Simulation summary

With MACE-MPA-0 (machine-learned potential), we obtain for Sr₂Cu₂CdO₂Se₂ (I4/mmm) (constrained to the Sr₂Cu₂ZnO₂Se₂ lattice) (remark: without LO-TO splitting) a highest optical phonon frequency at Γ of 750 1/cm.
With PET-MAD-S 1.6 (machine-learned potential), we obtain for Rb₂Mg₂PSb (P4mm) (remark: without LO-TO splitting) a highest optical phonon frequency at Γ of 296 1/cm.
With HSE, we obtain for Pt7Cu (Fm-3m) (remark: without LO-TO splitting) a highest optical phonon frequency at Γ of 208 1/cm.
Calculations on Ag₂Al₇ (P3̄1m) with PET-OMat-S (machine-learned potential) (remark: without LO-TO splitting) yield a highest optical phonon frequency at Γ of 285 1/cm.
Calculations on KHBr₂ (R3̄m) with GGA-PBEsol (remark: doubtful: two programs disagree under PBEsol; without LO-TO splitting) yield a highest optical phonon frequency at Γ of 975 1/cm.
Calculations on MgHg₃S₂Te₂ (Pm) with r²SCAN (remark: without LO-TO splitting) yield a highest optical phonon frequency at Γ of 344 1/cm.
With r²SCAN, we obtain for KAlF₂Cl₂ (P4/mmm) (remark: without LO-TO splitting) a highest optical phonon frequency at Γ of 555 1/cm.
Calculations on Be₂PN₃ (Cmc2₁) with r²SCAN (remark: without LO-TO splitting) yield a highest optical phonon frequency at Γ of 1026 1/cm.